Calculated properties

Within r2SCAN, an O atom (bonded to 1 In, 1 Ga and 1 Zn; 2.13 Å from the defect) at interstitial H (charge +1; as a hydroxyl; nearest metals Zn at 2.4 Å, In at 2.7 Å, In at 2.7 Å, Zn at 2.9 Å and Zn at 3.0 Å) in amorphous oxide with a metal composition of In:Ga:Zn = 2:1:3 (remark: not checked against measurements; a learned potential made the glass; without the cell's charged background, about 0.2 eV higher per unit of positive charge; with the core hole its sign may differ) is found to have an initial-state O 1s core-level shift (CLS) from the mean O binding energy in the defect-free film of 0.22 eV and an O 1s binding energy shift in the initial-state approximation, relative to the same atom without the defect of 0.26 eV.
Within r2SCAN, an O atom (neighbours Ga at 1.96 Å (which has 4 O), In at 2.22 Å (5 O), In at 2.27 Å (5 O), In at 2.30 Å (6 O); 2.42 Å from the defect) at an O vacancy (charge +2; the missing O was bonded to 4 In; nearest metals In at 2.2 Å, In at 2.4 Å, In at 2.6 Å, Ga at 2.7 Å and In at 2.8 Å) in amorphous oxide with a metal composition of In:Ga:Zn = 2:3:1 (remark: not checked against measurements; a learned potential made the glass; without the cell's charged background, about 0.2 eV higher per unit of positive charge; with the core hole its sign may differ) is found to have an initial-state O 1s core-level shift (CLS) from the mean O binding energy in the defect-free film of 0.99 eV and an O 1s binding energy shift in the initial-state approximation, relative to the same atom without the defect of 0.86 eV.
An O atom (neighbours Ga at 1.84 Å (which has 4 O), Ga at 1.88 Å (3 O), Zn at 1.94 Å (4 O); 2.94 Å from the defect) at an O vacancy (charge 0; the missing O was bonded to 3 Ga; nearest metals Ga at 1.4 Å, Ga at 1.9 Å, Ga at 2.7 Å, Zn at 3.2 Å and Ga at 3.5 Å) in a-GaZnO (Ga:Zn = 2:1) was studied in r2SCAN (remark: not checked against measurements; a learned potential made the glass; with the core hole its sign may differ), where its initial-state O 1s core-level shift (CLS) from the mean O binding energy in the defect-free film equals -0.70 eV and its O 1s binding energy shift in the initial-state approximation, relative to the same atom without the defect equals -0.80 eV.
Within r2SCAN, an O atom (bonded to 3 In and 1 Ga; 3.06 Å from the defect) at an O vacancy holding one H (charge -1; as H on metal; the missing O was bonded to 1 In and 2 Zn; nearest metals Zn at 1.8 Å, Zn at 2.0 Å, In at 2.1 Å, In at 3.3 Å and Ga at 3.4 Å) in amorphous In-Ga-Zn oxide (In:Ga:Zn = 3:1:2) (remark: not checked against measurements; a learned potential made the glass; it may ionize in a larger cell; metals trap two of the electrons, and in HSE06 such forms are almost never as stable as charge +1; without the cell's charged background, about 0.2 eV higher per unit of positive charge; with the core hole its sign may differ) is found to have an initial-state O 1s core-level shift (CLS) from the mean O binding energy in the defect-free film of 0.42 eV and an O 1s binding energy shift in the initial-state approximation, relative to the same atom without the defect of 0.01 eV.
An O atom (of a hydroxyl; neighbours Ga at 1.92 Å (which has 5 O), Zn at 2.00 Å (4 O), In at 2.35 Å (6 O); H at 1.008 Å; 1.01 Å from the defect) at interstitial H (charge +1; as a hydroxyl; nearest metals Zn at 2.4 Å, Ga at 2.4 Å, Zn at 2.6 Å, In at 2.7 Å and Ga at 2.8 Å) in amorphous oxide with a metal composition of In:Ga:Zn = 1:1:4 was studied in r2SCAN (remark: not checked against measurements; a learned potential made the glass; includes a lasting rearrangement of the glass; without the cell's charged background, about 0.2 eV higher per unit of positive charge; with the core hole its sign may differ), where its initial-state O 1s core-level shift (CLS) from the mean O binding energy in the defect-free film equals 1.56 eV and its O 1s binding energy shift in the initial-state approximation, relative to the same atom without the defect equals 1.69 eV.
An O atom (bonded to 2 In and 2 Zn; 2.05 Å from the defect) at interstitial H (charge -1; as a hydroxyl; nearest metals Zn at 2.3 Å, Zn at 2.4 Å, Zn at 2.7 Å, In at 2.7 Å and In at 3.0 Å) in a-InZnO (In:Zn = 2:1) was studied in r2SCAN (remark: not checked against measurements; a learned potential made the glass; it may ionize in a larger cell; metals trap two of the electrons, and in HSE06 such forms are almost never as stable as charge +1; without the cell's charged background, about 0.2 eV higher per unit of positive charge; with the core hole its sign may differ), where its initial-state O 1s core-level shift (CLS) from the mean O binding energy in the defect-free film equals 0.06 eV and its O 1s binding energy shift in the initial-state approximation, relative to the same atom without the defect equals 0.10 eV.
An O atom (bonded to 1 In and 2 Ga; 3.07 Å from the defect) at interstitial H (charge +1; as a hydroxyl; nearest metals Ga at 2.3 Å, In at 2.6 Å, In at 2.8 Å, Ga at 3.1 Å and In at 3.2 Å) in amorphous oxide with a metal composition of In:Ga:Zn = 2:1:1 was studied in r2SCAN (remark: not checked against measurements; a learned potential made the glass; includes a lasting rearrangement of the glass; without the cell's charged background, about 0.2 eV higher per unit of positive charge; with the core hole its sign may differ), where its initial-state O 1s core-level shift (CLS) from the mean O binding energy in the defect-free film equals -0.19 eV and its O 1s binding energy shift in the initial-state approximation, relative to the same atom without the defect equals 0.05 eV.
Within r2SCAN, an O atom (bonded to 2 In, 1 Ga and 1 Zn; 3.44 Å from the defect) at interstitial H (charge +1; as a hydroxyl; nearest metals Zn at 2.3 Å, In at 2.4 Å, Ga at 2.6 Å, In at 2.6 Å and Ga at 2.8 Å) in amorphous oxide with a metal composition of In:Ga:Zn = 1:2:1 (remark: not checked against measurements; a learned potential made the glass; without the cell's charged background, about 0.2 eV higher per unit of positive charge; with the core hole its sign may differ) is found to have an initial-state O 1s core-level shift (CLS) from the mean O binding energy in the defect-free film of 0.31 eV and an O 1s binding energy shift in the initial-state approximation, relative to the same atom without the defect of 0.13 eV.
An O atom (bonded to 3 In; 2.82 Å from the defect) at interstitial H (charge -1; as H on metal; nearest metals In at 1.8 Å, In at 1.9 Å, In at 3.1 Å, In at 3.3 Å and Ga at 3.4 Å) in amorphous oxide with a metal composition of In:Ga:Zn = 3:1:1 was studied in r2SCAN (remark: not checked against measurements; a learned potential made the glass; usually not the lowest form at this charge; without the cell's charged background, about 0.2 eV higher per unit of positive charge; with the core hole its sign may differ), where its initial-state O 1s core-level shift (CLS) from the mean O binding energy in the defect-free film equals -0.05 eV and its O 1s binding energy shift in the initial-state approximation, relative to the same atom without the defect equals -0.28 eV.
An O atom (bonded to 1 Ga and 3 Zn; 3.89 Å from the defect) at an O vacancy (charge +2; the missing O was bonded to 2 Ga and 1 Zn; nearest metals Ga at 2.0 Å, Ga at 2.1 Å, Zn at 2.5 Å, Ga at 3.3 Å and Ga at 3.4 Å) in a-GaZnO (Ga:Zn = 1:1) was studied in r2SCAN (remark: not checked against measurements; a learned potential made the glass; without the cell's charged background, about 0.2 eV higher per unit of positive charge; with the core hole its sign may differ), where its initial-state O 1s core-level shift (CLS) from the mean O binding energy in the defect-free film equals 0.57 eV and its O 1s binding energy shift in the initial-state approximation, relative to the same atom without the defect equals -0.03 eV.
Within r2SCAN, an O atom (bonded to 2 In, 1 Ga and 1 Zn; 2.76 Å from the defect) at an O vacancy (charge +2; the missing O was bonded to 1 In, 1 Ga and 1 Zn; nearest metals Ga at 2.2 Å, In at 2.5 Å, Zn at 2.6 Å, In at 3.1 Å and Ga at 3.5 Å) in amorphous oxide with a metal composition of In:Ga:Zn = 3:2:1 (remark: not checked against measurements; a learned potential made the glass; without the cell's charged background, about 0.2 eV higher per unit of positive charge; with the core hole its sign may differ) is found to have an initial-state O 1s core-level shift (CLS) from the mean O binding energy in the defect-free film of 0.77 eV and an O 1s binding energy shift in the initial-state approximation, relative to the same atom without the defect of 0.31 eV.
An O atom (bonded to 1 In and 2 Ga; 3.98 Å from the defect) at interstitial H (charge -1; as a hydroxyl; nearest metals Ga at 2.4 Å, Ga at 2.7 Å, In at 2.8 Å, In at 3.0 Å and Ga at 3.1 Å) in amorphous oxide with a metal composition of In:Ga:Zn = 1:4:1 was studied in r2SCAN (remark: not checked against measurements; a learned potential made the glass; metals trap two of the electrons, and in HSE06 such forms are almost never as stable as charge +1; without the cell's charged background, about 0.2 eV higher per unit of positive charge; with the core hole its sign may differ), where its initial-state O 1s core-level shift (CLS) from the mean O binding energy in the defect-free film equals -0.36 eV and its O 1s binding energy shift in the initial-state approximation, relative to the same atom without the defect equals -0.50 eV.
Within r2SCAN, an O atom (bonded to 3 In; 2.88 Å from the defect) at an O vacancy holding two H (charge 0; as two H on metals; the missing O was bonded to 3 In and 1 Ga; nearest metals In at 1.9 Å, In at 2.1 Å, Ga at 2.4 Å, In at 2.5 Å and In at 3.9 Å) in a-InGaO (In:Ga = 1:1) (remark: not checked against measurements; a learned potential made the glass; with the core hole its sign may differ) is found to have an initial-state O 1s core-level shift (CLS) from the mean O binding energy in the defect-free film of 0.00 eV and an O 1s binding energy shift in the initial-state approximation, relative to the same atom without the defect of -0.18 eV.
Within r2SCAN, an O atom (bonded to 2 In and 2 Zn; 3.47 Å from the defect) at an O vacancy (charge 0; the missing O was bonded to 5 Zn; nearest metals Zn at 1.7 Å, Zn at 1.8 Å, Zn at 2.0 Å, Zn at 2.1 Å and Zn at 2.5 Å) in a-InZnO (In:Zn = 1:2) (remark: not checked against measurements; a learned potential made the glass; it may ionize in a larger cell; with the core hole its sign may differ) is found to have an initial-state O 1s core-level shift (CLS) from the mean O binding energy in the defect-free film of -0.12 eV and an O 1s binding energy shift in the initial-state approximation, relative to the same atom without the defect of -0.24 eV.
Within r2SCAN, an O atom (bonded to 4 In; 2.79 Å from the defect) at interstitial H (charge +1; as a hydroxyl; nearest metals In at 2.4 Å, In at 2.4 Å, In at 2.8 Å, In at 2.9 Å and In at 2.9 Å) in a-InGaO (In:Ga = 3:1) (remark: not checked against measurements; a learned potential made the glass; without the cell's charged background, about 0.2 eV higher per unit of positive charge; with the core hole its sign may differ) is found to have an initial-state O 1s core-level shift (CLS) from the mean O binding energy in the defect-free film of 0.49 eV and an O 1s binding energy shift in the initial-state approximation, relative to the same atom without the defect of 0.03 eV.
Within r2SCAN, an O atom (neighbours Ga at 1.85 Å (which has 4 O), Ga at 1.91 Å (5 O), Ga at 2.10 Å (5 O); 2.45 Å from the defect) at interstitial H (charge -1; as H on metal; nearest metals Ga at 1.5 Å, Ga at 2.6 Å, Ga at 2.7 Å, In at 2.8 Å and Ga at 3.1 Å) in a-InGaO (In:Ga = 1:5) (remark: not checked against measurements; a learned potential made the glass; usually not the lowest form at this charge; includes a lasting rearrangement of the glass; without the cell's charged background, about 0.2 eV higher per unit of positive charge; with the core hole its sign may differ) is found to have an initial-state O 1s core-level shift (CLS) from the mean O binding energy in the defect-free film of -0.55 eV and an O 1s binding energy shift in the initial-state approximation, relative to the same atom without the defect of -0.53 eV.
Within r2SCAN, an O atom (bonded to 1 In, 2 Ga and 1 Zn; 3.66 Å from the defect) at interstitial H (charge -1; as H on metal; nearest metals Zn at 1.8 Å, In at 2.0 Å, Zn at 2.6 Å, Ga at 2.8 Å and Ga at 2.9 Å) in amorphous oxide with a metal composition of In:Ga:Zn = 1:3:2 (remark: not checked against measurements; a learned potential made the glass; usually not the lowest form at this charge; without the cell's charged background, about 0.2 eV higher per unit of positive charge; with the core hole its sign may differ) is found to have an initial-state O 1s core-level shift (CLS) from the mean O binding energy in the defect-free film of 0.19 eV and an O 1s binding energy shift in the initial-state approximation, relative to the same atom without the defect of -0.10 eV.
An O atom (neighbours Ga at 1.82 Å (which has 3 O), Ga at 1.88 Å (4 O), Zn at 2.05 Å (4 O); 2.54 Å from the defect) at an O vacancy holding one H (charge +1; as H on metal; the missing O was bonded to 1 Ga and 3 Zn; nearest metals Ga at 1.8 Å, Zn at 2.1 Å, Zn at 2.6 Å, Zn at 2.8 Å and Ga at 3.2 Å) in a-GaZnO (Ga:Zn = 1:5) was studied in r2SCAN (remark: not checked against measurements; a learned potential made the glass; without the cell's charged background, about 0.2 eV higher per unit of positive charge; with the core hole its sign may differ), where its initial-state O 1s core-level shift (CLS) from the mean O binding energy in the defect-free film equals 0.34 eV and its O 1s binding energy shift in the initial-state approximation, relative to the same atom without the defect equals 0.46 eV.
An O atom (bonded to 3 Ga; 2.76 Å from the defect) at an O vacancy holding one H (charge -1; as H on metal; the missing O was bonded to 3 Ga and 1 Zn; nearest metals Ga at 1.6 Å, Ga at 1.7 Å, Ga at 2.3 Å, Zn at 2.6 Å and Ga at 3.4 Å) in a-GaZnO (Ga:Zn = 5:1) was studied in r2SCAN (remark: not checked against measurements; a learned potential made the glass; metals trap two of the electrons; without the cell's charged background, about 0.2 eV higher per unit of positive charge; with the core hole its sign may differ), where its initial-state O 1s core-level shift (CLS) from the mean O binding energy in the defect-free film equals 0.01 eV and its O 1s binding energy shift in the initial-state approximation, relative to the same atom without the defect equals 0.22 eV.
An O atom (bonded to 2 In and 2 Zn; 3.36 Å from the defect) at an O vacancy with one H 2.6 Å away (charge -1; as H on metal; the missing O was bonded to 2 In and 2 Zn; the metals nearest to the vacant site are In at 1.6 Å, In at 1.9 Å, Zn at 2.6 Å, Zn at 2.7 Å and Zn at 2.9 Å) in amorphous oxide with a metal composition of In:Ga:Zn = 5:1:6 was studied in r2SCAN (remark: not checked against measurements; a learned potential made the glass; it may ionize in a larger cell; metals trap two of the electrons, and in HSE06 such forms are almost never as stable as charge +1; without the cell's charged background, about 0.2 eV higher per unit of positive charge; with the core hole its sign may differ), where its initial-state O 1s core-level shift (CLS) from the mean O binding energy in the defect-free film equals -0.27 eV and its O 1s binding energy shift in the initial-state approximation, relative to the same atom without the defect equals -0.35 eV.
An O atom (bonded to 3 Ga; 2.61 Å from the defect) at an O vacancy holding one H (charge -1; as H on metal; the missing O was bonded to 1 Ga and 2 Zn; nearest metals Zn at 1.5 Å, Ga at 1.6 Å, Zn at 1.9 Å, Ga at 3.2 Å and Zn at 3.2 Å) in a-GaZnO (Ga:Zn = 1:2) was studied in r2SCAN (remark: not checked against measurements; a learned potential made the glass; metals trap two of the electrons, and in HSE06 such forms are almost never as stable as charge +1; without the cell's charged background, about 0.2 eV higher per unit of positive charge; with the core hole its sign may differ), where its initial-state O 1s core-level shift (CLS) from the mean O binding energy in the defect-free film equals 0.17 eV and its O 1s binding energy shift in the initial-state approximation, relative to the same atom without the defect equals -0.17 eV.
An O atom (bonded to 3 Ga; 3.96 Å from the defect) at interstitial H (charge -1; as H on metal; nearest metals Ga at 1.6 Å, Ga at 2.5 Å, Ga at 3.0 Å, Ga at 3.2 Å and Ga at 3.3 Å) in amorphous Ga2O3 was studied in r2SCAN (remark: not checked against measurements; a learned potential made the glass; usually not the lowest form at this charge; includes a lasting rearrangement of the glass; without the cell's charged background, about 0.2 eV higher per unit of positive charge; with the core hole its sign may differ), where its initial-state O 1s core-level shift (CLS) from the mean O binding energy in the defect-free film equals 0.06 eV and its O 1s binding energy shift in the initial-state approximation, relative to the same atom without the defect equals -0.41 eV.
Interstitial H (charge -1) in a-InZnO (In:Zn = 5:1) was studied in r2SCAN (remark: not checked against measurements; a learned potential made the glass; without the cell's charged background, about 0.2 eV higher per unit of positive charge; with the core hole its sign may differ; some sites aren't minima in HSE06; some sites include a lasting rearrangement of the glass; most sites probably have a lower form), where its average over 30 defect sites of the mean initial-state O 1s core-level binding-energy shift of O atoms within 4 Å of the defect, relative to the same atoms without the defect equals -0.08 eV, its initial-state chemical shift of the O 1s binding energy (average for neighbouring O atoms up to 4 Å from the defect, relative to their own defect-free values, lower end of the range over 30 sites) equals -0.24 eV and its initial-state O 1s binding energy shift (averaged over O atoms within 4 Å of the defect, relative to the same atoms in the defect-free structure, maximum of 30 sites) equals 0.19 eV.
Within r2SCAN, an O atom (bonded to 3 In and 1 Ga; 3.37 Å from the defect) at an O vacancy holding one H (charge +1; as H on metal; the missing O was bonded to 4 In; nearest metals In at 2.1 Å, In at 2.3 Å, In at 2.5 Å, In at 2.6 Å and Ga at 3.3 Å) in amorphous In-Ga-Zn oxide (In:Ga:Zn = 4:1:1) (remark: not checked against measurements; a learned potential made the glass; without the cell's charged background, about 0.2 eV higher per unit of positive charge; with the core hole its sign may differ) is found to have an initial-state O 1s core-level shift (CLS) from the mean O binding energy in the defect-free film of 0.55 eV and an O 1s binding energy shift in the initial-state approximation, relative to the same atom without the defect of 0.05 eV.
An O atom (bonded to 2 In, 1 Ga and 1 Zn; 2.82 Å from the defect) at an O vacancy (charge 0; the missing O was bonded to 1 Ga and 3 Zn; nearest metals Zn at 1.2 Å, Ga at 1.9 Å, Zn at 2.3 Å, Zn at 2.6 Å and Zn at 3.6 Å) in amorphous oxide with a metal composition of In:Ga:Zn = 2:1:2 was studied in r2SCAN (remark: not checked against measurements; a learned potential made the glass; with the core hole its sign may differ), where its initial-state O 1s core-level shift (CLS) from the mean O binding energy in the defect-free film equals -0.24 eV and its O 1s binding energy shift in the initial-state approximation, relative to the same atom without the defect equals 0.39 eV.
Within r2SCAN, an O atom (bonded to 4 In; 3.91 Å from the defect) at an O vacancy (charge +2; the missing O was bonded to 2 In and 1 Zn; nearest metals Zn at 1.7 Å, In at 2.5 Å, In at 2.6 Å, In at 3.4 Å and In at 3.5 Å) in amorphous oxide with a metal composition of In:Ga:Zn = 10:1:1 (remark: not checked against measurements; a learned potential made the glass; without the cell's charged background, about 0.2 eV higher per unit of positive charge; with the core hole its sign may differ) is found to have an initial-state O 1s core-level shift (CLS) from the mean O binding energy in the defect-free film of 0.57 eV and an O 1s binding energy shift in the initial-state approximation, relative to the same atom without the defect of -0.07 eV.
Within r2SCAN, an O atom (neighbours Ga at 1.84 Å (which has 4 O), Zn at 1.84 Å (3 O), Ga at 1.87 Å (4 O); 3.2 Å from the defect) at an O vacancy (charge +2; the missing O was bonded to 2 Ga and 1 Zn; nearest metals Ga at 1.8 Å, Zn at 1.9 Å, Ga at 2.7 Å, In at 3.1 Å and Zn at 3.1 Å) in amorphous In-Ga-Zn oxide (In:Ga:Zn = 1:3:6) (remark: not checked against measurements; a learned potential made the glass; without the cell's charged background, about 0.2 eV higher per unit of positive charge; with the core hole its sign may differ) is found to have an initial-state O 1s core-level shift (CLS) from the mean O binding energy in the defect-free film of 0.44 eV and an O 1s binding energy shift in the initial-state approximation, relative to the same atom without the defect of 0.55 eV.
Within r2SCAN, an O atom (bonded to 1 In and 4 Zn; 3.63 Å from the defect) at an O vacancy holding one H (charge +1; as H on metal; the missing O was bonded to 2 In and 2 Zn; nearest metals Zn at 1.9 Å, In at 2.2 Å, In at 2.4 Å, Zn at 2.7 Å and Zn at 3.6 Å) in a-InZnO (In:Zn = 1:5) (remark: not checked against measurements; a learned potential made the glass; without the cell's charged background, about 0.2 eV higher per unit of positive charge; with the core hole its sign may differ) is found to have an initial-state O 1s core-level shift (CLS) from the mean O binding energy in the defect-free film of 0.06 eV and an O 1s binding energy shift in the initial-state approximation, relative to the same atom without the defect of 0.05 eV.
An O atom (bonded to 3 In and 1 Ga; 3.03 Å from the defect) at an O vacancy holding two H (charge 0; as two H on metals; the missing O was bonded to 2 In and 2 Ga; nearest metals Ga at 2.0 Å, Ga at 2.0 Å, In at 2.6 Å, In at 2.6 Å and Ga at 3.5 Å) in a-InGaO (In:Ga = 2:1) was studied in r2SCAN (remark: not checked against measurements; a learned potential made the glass; with the core hole its sign may differ), where its initial-state O 1s core-level shift (CLS) from the mean O binding energy in the defect-free film equals 0.11 eV and its O 1s binding energy shift in the initial-state approximation, relative to the same atom without the defect equals -0.04 eV.
Within r2SCAN, an O atom (bonded to 1 In and 2 Ga; 2.38 Å from the defect) at an O vacancy (charge 0; the missing O was bonded to 3 Ga; nearest metals Ga at 1.5 Å, In at 2.2 Å, Ga at 2.8 Å, Ga at 2.9 Å and Ga at 3.4 Å) in a-InGaO (In:Ga = 1:2) (remark: not checked against measurements; a learned potential made the glass; with the core hole its sign may differ) is found to have an initial-state O 1s core-level shift (CLS) from the mean O binding energy in the defect-free film of 0.22 eV and an O 1s binding energy shift in the initial-state approximation, relative to the same atom without the defect of -0.06 eV.
An O atom (bonded to 3 In; 3.56 Å from the defect) at interstitial H (charge -1; as a hydroxyl; nearest metals In at 2.5 Å, In at 2.7 Å, In at 2.9 Å, In at 2.9 Å and In at 3.1 Å) in In2O3 in the amorphous state was studied in r2SCAN (remark: not checked against measurements; a learned potential made the glass; the structure isn't a minimum in HSE06; it may ionize in a larger cell; metals trap two of the electrons, and in HSE06 such forms are almost never as stable as charge +1; without the cell's charged background, about 0.2 eV higher per unit of positive charge; with the core hole its sign may differ), where its initial-state O 1s core-level shift (CLS) from the mean O binding energy in the defect-free film equals -0.36 eV and its O 1s binding energy shift in the initial-state approximation, relative to the same atom without the defect equals -0.11 eV.